Calculated properties

formula & theory & binding energy [eV] & memory window [V] & log10 of the retention time in s & log10 of the erase time in s \\
\hline
threefold-coordinated oxygen vacancy in a 5 nm HfO$_2$ film on 3.25 nm of SiO$_2$ & VASP (HSE06 single points, Freysoldt) & 0.000 & 4.82 & 7.15 & -0.0150 \\